Relaxed structures from a DFT study of interstitial O near the interface of amorphous HfO2 on monolayer WSe2

They can include metastable forms and reference structures, such as a clean host or a free molecule. Learned potentials proposed many of the starting structures, and made any amorphous part.

A periodic cell (H16Hf100O209Se64W32, charge -2), relaxed in HSE06+D3(BJ):
421
Lattice="13.1978 11.4296 0 -13.1978 11.4296 0 0 0 20.1295" pbc="T T T"
Se -2.857 3.537 1.561
Se 0.414 3.54 1.584
Se 3.682 3.521 1.615
Se -4.536 6.421 1.554
Se -1.223 6.405 1.567
Se 2.049 6.414 1.601
Se 5.317 6.406 1.581
Se -9.522 9.305 1.616
Se -6.172 9.291 1.57
Se -2.867 9.276 1.576
Se 0.414 9.267 1.597
Se 3.676 9.301 1.62
Se 7.034 9.287 1.589
Se 10.335 9.275 1.585
Se -11.152 12.108 1.625
Se -7.859 12.139 1.616
Se -4.515 12.12 1.555
Se -1.218 12.122 1.593
Se 2.043 12.108 1.631
Se 5.343 12.14 1.625
Se 8.682 12.117 1.565
Se 11.977 12.118 1.594
Se -6.199 14.971 1.554
Se -2.848 14.968 1.563
Se 0.414 14.97 1.593
Se 3.681 14.95 1.617
Se 6.998 14.968 1.556
Se -1.215 17.83 1.585
Se 2.047 17.842 1.606
Se 5.313 17.837 1.578
Se -4.525 17.861 1.56
Se 0.415 20.693 1.601
W -1.238 2.594 3.242
W 0.396 5.45 3.236
W 3.682 5.44 3.24
W -6.188 5.454 3.19
W -2.881 5.451 3.201
W -7.845 8.341 3.205
W -4.531 8.325 3.211
W -1.238 8.302 3.234
W 5.352 8.337 3.212
W 8.675 8.326 3.226
W -6.165 11.188 3.223
W -2.879 11.176 3.233
W 7.033 11.188 3.234
W 10.32 11.176 3.242
W -4.522 14.03 3.197
W -1.237 14.022 3.248
W 8.673 14.031 3.203
W -7.837 14.05 3.248
W -6.183 16.887 3.189
W -2.878 16.879 3.208
W 0.4 16.877 3.249
W 3.681 16.869 3.241
W -1.234 19.732 3.243
W 2.041 2.584 3.268
W 2.055 8.315 3.262
W -12.793 11.16 3.274
W -9.498 11.178 3.284
W 0.401 11.159 3.276
W 3.699 11.175 3.286
W 2.042 14.012 3.273
W 5.36 14.051 3.253
W 2.058 19.746 3.264
Se -4.539 6.404 4.837
Se 5.362 6.415 4.825
Se -6.147 15 4.846
Se -4.537 17.83 4.845
Se 5.359 17.85 4.818
Se 3.69 3.547 4.901
Se -2.897 3.563 4.87
Se 0.39 3.56 4.903
Se -1.257 6.398 4.886
Se 2.034 6.398 4.889
Se 0.396 9.244 4.914
Se -9.472 9.257 4.912
Se -6.182 9.273 4.863
Se -2.89 9.264 4.883
Se 3.721 9.253 4.914
Se 7.014 9.271 4.872
Se 10.315 9.266 4.896
Se -11.151 12.117 4.936
Se -7.8 12.15 4.905
Se -4.523 12.144 4.875
Se -1.252 12.124 4.912
Se 2.046 12.113 4.939
Se 5.394 12.149 4.911
Se 8.676 12.146 4.884
Se 11.952 12.129 4.911
Se -2.901 14.99 4.872
Se 0.391 14.985 4.912
Se 3.689 14.978 4.904
Se 7.048 15.003 4.853
Se -1.255 17.826 4.897
Se 2.04 17.831 4.894
Se 0.403 20.678 4.918
H -7.355 6.544 7.018
H 5.912 6.515 7.033
H 2.831 5.653 7.214
H 2.792 17.084 7.23
O -7.759 14.882 7.274
O 5.421 14.865 7.271
H -4.837 18.498 7.34
H -4.83 7.006 7.353
H 0.334 0.311 7.548
H 0.355 11.738 7.54
O 0.932 2.101 7.749
O 3.548 6.059 7.709
O 0.101 10.815 7.681
O 3.513 17.495 7.714
O 0.075 22.254 7.712
O -2.244 2.443 7.823
O 0.931 13.518 7.757
O -2.297 13.961 7.76
O -7.036 6.221 7.869
O 6.194 6.212 7.905
O -4.906 7.709 8.006
O 8.273 7.771 7.993
Hf 5.929 13.148 8.091
Hf -7.255 13.15 8.064
O -10.476 9.395 8.193
O 2.761 9.411 8.181
O -9.222 12.404 8.217
O 3.968 12.418 8.251
O 7.936 12.731 8.432
O -5.26 12.756 8.38
O -0.154 5.02 8.456
O -0.201 16.429 8.497
Hf -0.548 3.147 8.607
O 1.035 7.615 8.557
Hf -0.576 14.533 8.589
O 1 19.04 8.58
Hf 5.006 4.678 8.775
Hf 5.001 16.116 8.765
O -1.319 8.582 8.862
O -7.213 11.191 8.942
O -2.641 17.815 8.95
O -1.34 20.027 8.873
O -2.607 6.354 8.965
O 5.943 11.216 9.027
Hf 3.028 7.544 9.082
Hf 0.652 9.602 9.077
Hf -10.821 13.336 9.064
Hf 2.371 13.353 9.092
Hf 2.997 18.968 9.095
Hf 0.606 21.025 9.101
O 3.157 3.844 9.199
O -8.193 8.655 9.16
O 5.013 8.676 9.215
Hf -9.169 10.513 9.241
O 3.161 15.287 9.224
Hf -3.279 8.215 9.298
Hf 3.998 10.526 9.312
Hf -3.363 13.446 9.279
Hf 9.877 13.399 9.344
Hf -3.298 19.681 9.295
Hf -0.559 6.686 9.477
Hf -6.53 7.464 9.475
Hf 6.676 7.483 9.495
Hf -0.602 18.107 9.487
O -3.383 11.201 9.617
O -4.504 15.146 9.566
O 8.737 15.108 9.608
O 9.807 11.169 9.728
O -7.427 14.256 9.705
O 5.784 14.298 9.696
O -11.128 11.427 9.794
O 2.06 11.429 9.79
O -5.147 9.173 9.852
O 8.023 9.188 9.869
Hf -5.435 11.213 9.867
Hf 7.742 11.216 9.904
O 4.465 6.391 10.071
O -1.434 12.76 10.084
O 4.451 17.82 10.069
O 0.78 2.86 10.216
O 0.782 14.351 10.208
O 6.55 16.774 10.23
O -1.939 3.603 10.3
O 11.673 12.713 10.305
O -2 15.039 10.307
O -6.664 16.736 10.27
Hf -3.386 16.602 10.532
Hf -3.343 5.149 10.559
O 1.933 6.196 10.612
O 2.263 9.018 10.589
O 1.934 17.652 10.624
O 2.213 20.473 10.622
O -4.392 7.024 10.739
O -4.46 18.455 10.701
O -0.148 10.504 10.86
O -0.2 21.942 10.902
O -4.86 12.868 11.021
Hf 7.238 14.745 11.048
Hf 2.295 4.241 11.073
O -0.036 7.906 11.121
O 8.318 12.848 11.095
O -10.04 13.555 11.109
O 3.125 13.567 11.141
Hf -5.96 14.756 11.05
Hf 2.275 15.688 11.096
O -0.071 19.321 11.14
O -2.712 8.986 11.175
Hf -2.025 11.096 11.159
O -2.749 20.377 11.195
O -1.669 6.045 11.311
O -8.89 10.752 11.296
O -1.734 17.499 11.311
O 4.116 10.739 11.428
Hf 11.1 11.046 11.357
O -6.828 7.861 11.548
O 6.37 7.851 11.581
O -6.119 10.5 11.701
O 6.982 10.489 11.71
Hf -0.662 14.07 11.728
Hf -0.642 2.568 11.797
Hf -11.561 10.957 11.804
Hf 1.698 10.95 11.833
Hf 5.289 6.046 11.923
Hf 5.258 17.497 11.924
O -4.397 4.35 12.102
Hf 1.771 7.688 12.103
Hf -4.77 8.747 12.053
Hf 8.413 8.734 12.074
O -4.406 15.763 12.079
Hf 1.726 19.117 12.112
O 3.8 4.706 12.274
O -6.903 13.315 12.34
O 6.192 13.3 12.285
O 3.756 16.193 12.314
O 0.793 4.156 12.374
Hf -8.81 12.66 12.374
O 0.729 15.693 12.356
O 3.832 7.782 12.502
O -2.022 12.596 12.532
O 0.659 12.66 12.496
O 3.804 19.271 12.471
O 0.713 1.2 12.624
Hf -1.47 7.593 12.598
Hf -7.932 9.364 12.619
Hf 5.239 9.368 12.641
Hf 4.25 12.755 12.557
O 6.289 15.834 12.581
Hf -1.529 19.034 12.631
O -6.907 15.811 12.656
O 11.219 12.603 12.774
O -3.843 10.619 12.895
O 9.318 10.647 12.858
O 1.371 9.424 13.149
Hf 7.546 11.954 13.118
O 1.326 20.893 13.147
Hf -5.536 11.945 13.162
O -1.518 3.664 13.29
O -10.284 11.584 13.282
O 2.734 11.684 13.434
O -1.437 15.006 13.401
O 0.463 6.914 13.476
O -3.417 8.059 13.483
O -3.475 19.481 13.504
O -7.644 11.266 13.602
O 0.397 18.465 13.552
O -1.309 20.92 13.62
O -6.067 8.899 13.684
O 7.146 8.928 13.702
O -1.183 9.369 13.723
O 5.495 11.29 13.651
O -4.464 13.599 13.8
O 8.495 13.687 13.767
O -9.498 13.882 13.917
Hf 7.833 15.677 13.946
O 3.661 13.993 13.974
Hf -5.203 15.56 13.972
O 5.26 17.79 14.036
Hf -0.071 4.968 14.091
O -5.203 6.248 14.108
O -1.791 6.18 14.111
O 5.315 6.307 14.056
O -5.176 17.602 14.125
O -1.823 17.573 14.092
Hf -0.04 16.455 14.164
Hf -2.408 13.501 14.31
Hf 10.463 13.792 14.254
Hf 4.468 4.272 14.356
Hf -11.33 12.965 14.418
Hf 4.276 15.781 14.444
Hf 1.318 12.794 14.525
O 2.872 5.469 14.591
O -8.412 9.004 14.641
O 2.72 17.071 14.573
O 4.839 8.971 14.653
Hf -2.871 9.879 14.665
Hf 10.233 10.003 14.748
O 0.608 3.052 14.791
O -0.657 12.409 14.899
O 0.796 14.729 14.924
Hf 0.333 20.864 15.023
O -3.616 4.244 15.139
Hf -6.566 7.549 15.125
Hf 6.69 7.519 15.084
Hf 0.398 9.273 15.147
O -5.621 11.414 15.129
O 7.62 11.373 15.101
O -6.812 15.225 15.122
O 6.248 15.369 15.123
Hf -3.455 6.483 15.178
Hf -3.448 17.888 15.215
Hf 3.591 7.182 15.251
O 10.119 12.069 15.313
O -3.635 15.717 15.288
Hf 3.497 18.746 15.256
O -11.962 11.248 15.403
O -3.146 11.845 15.462
Hf 5.6 10.724 15.598
Hf -7.598 10.76 15.566
O 1.313 11.006 15.639
O 2.188 8.503 15.722
O 2.007 20.017 15.765
O 11.924 10.375 15.935
O -2.995 19.779 15.931
O -3.193 8.359 15.97
O -1.733 2.577 16.079
O -0.053 5.129 16.089
O -1.392 10.08 16.179
O -1.727 14.125 16.199
O -0.15 16.672 16.201
O 2.282 2.083 16.418
O -8.023 7.031 16.399
O 5.277 7.066 16.422
O 4.307 3.918 16.468
O -5.268 6.77 16.476
O 2.2 13.439 16.51
O 4.212 15.35 16.516
O -5.205 18.32 16.46
O -0.053 7.838 16.639
O -6.581 9.33 16.569
O 6.687 9.367 16.619
O -7.182 12.591 16.658
O 6.073 12.573 16.679
O -9.217 11.074 16.817
Hf 0.232 3.2 16.876
O 4.057 11.045 16.911
Hf 8.303 12.206 16.922
O 8.123 14.287 16.891
Hf 0.235 14.696 16.949
O -0.357 19.504 16.882
O -2.905 5.82 17.045
Hf -1.576 12.009 16.966
Hf -4.867 12.171 16.985
O 3.048 6.52 17.095
Hf 11.377 12.003 17.125
O -5.044 14.259 17.068
Hf -6.97 14.787 17.121
Hf 6.185 14.819 17.094
O 2.926 18.071 17.092
O 9.621 10.596 17.186
O -3.013 17.284 17.187
Hf -3.086 3.735 17.263
Hf -3.12 15.116 17.335
Hf -11.241 11.599 17.38
Hf 1.988 11.543 17.501
O 0.071 1.191 17.558
O -4.163 10.359 17.571
O 0.14 12.65 17.731
Hf -0.779 6.172 17.805
Hf 1.775 7.952 17.806
Hf 1.641 19.475 17.837
Hf -2.373 20.335 17.799
Hf -2.647 8.987 17.868
O -3.13 12.963 17.893
Hf 3.231 3.126 18.019
O 9.966 13.12 17.994
Hf -0.853 17.554 17.98
O -1.272 4.108 18.132
Hf 3.201 14.506 18.055
O -6.693 16.561 18.069
O 6.358 16.55 18.119
Hf 4.813 6.453 18.244
O 1.44 3.779 18.307
O 1.422 9.87 18.335
O -1.3 15.555 18.269
Hf -4.975 17.863 18.337
Hf 4.68 17.958 18.252
O 1.358 21.424 18.303
Hf -5.178 6.395 18.374
Hf -8.117 11.936 18.438
O 1.446 15.257 18.37
Hf -6.004 9.517 18.492
Hf 5.13 11.931 18.473
O 8.896 8.377 18.633
Hf 7.115 9.428 18.559
O 7.342 11.484 18.553
O -6.011 11.621 18.622
O 11.791 10.544 18.663
O -1.599 10.607 18.682
O -7.999 14.025 18.693
O 5.223 14.009 18.678
O 0.83 6.605 18.849
O -1.807 7.531 18.809
O -4.374 8.205 18.812
O -10.118 12.597 18.763
H -0.45 21.844 18.804
O -4.208 4.582 18.922
O -6.795 7.549 18.872
O 6.51 7.492 18.939
O 3.683 8.058 18.941
H -0.687 10.382 18.919
O 3.16 12.558 18.852
O 0.792 18.091 18.91
O 3.574 19.578 18.944
O -4.18 16.02 19.034
O -1.92 18.878 18.997
O 3.664 4.945 19.137
H -9.062 8.959 19.113
O -7.891 10.083 19.128
O 3.623 16.393 19.128
H 2.75 5.274 19.197
H 4.175 8.887 19.169
O 5.321 10.092 19.235
H 2.692 16.672 19.193
H 8.514 15.391 19.481
H -4.784 15.459 19.529
